Calculated properties

YAl3N4 [#8], Ba_Y, an ordered alloy by DD-RSH-CAM => distance between Ba and its nearest neighbor N in the +1 charge state 2.31 Å, barium displacement from the lattice site in the +1 charge state 0.30 Å, distance between Ba and its nearest neighbor N in the 0 charge state 2.32 Å, barium displacement from the lattice site in the 0 charge state 0.26 Å, distance between Ba and its nearest neighbor N in the -1 charge state 2.35 Å, barium displacement from the lattice site in the -1 charge state 0.11 Å